With PBEsol on r²SCAN geometries, we obtain for solute Co atoms in dinickel silicide (Ni2Si) (Pnma) (rich limits set by the pure elements or spontaneous vacancies, ignoring other compounds) (remark: the same calculation in r2SCAN missed its lab check) a Ni-rich equilibrium activation enthalpy of diffusion via V_Ni, with its most stable site as the zero of energy of 2.63 eV and an equilibrium E_a for Ni-vacancy-assisted diffusion from the ground-state site, Si-rich of 1.69 eV.